First-principles data

Q: What does HSE06 give for LiSbTe₂ in R-3m?
A: The calculated minimum direct band gap is 1.215 eV.

Task: estimate the PBEsol+SOC result for ordered Mg₀.₂₅Zn₀.₇₅S₀.₂₅Te₀.₇₅ in Amm2.
Answer: calculated minimum direct band gap 0.188 eV

Q: What does LAK give for Ba3In2O5Se in P4/mmm?
A: The calculated minimum direct band gap is 1.289 eV.

Q: What does HSE06 give for Ga3In2As4Sb in Cm?
A: The calculated minimum direct band gap is 0.613 eV.